When trigonal Zn9Sn2MgO12 (P31m) is calculated with PBEsol, the ρ_calc is 5.629 g/cm^3, the mean nearest-neighbor separation is 1.997 Å, the a-axis lattice constant is 5.688 Å, the c-axis lattice parameter is 10.97 Å, the average distance between Mg and its 4 nearest neighbours is 2.024 Å and the average distance between Sn and its 4 nearest neighbours is 2.270 Å.